Calculated properties

When B on Si's site near the interface of SiO2 on the polar faces of 4H-SiC (1.5 Å into the amorphous SiO2 from interface 2, the C face, (000-1), of 4H-SiC against SiO2, at a site bonded to 1 C + 3 O) is calculated with HSE (remark: one site in one model), the net spin magnetic moment in charge state -1 is 0.00 μB, the d(B–O), shortest bond of the B atom, q = -1 is 1.440 Å and the Q(B) from IAO analysis, charge state -1 is 0.52 e.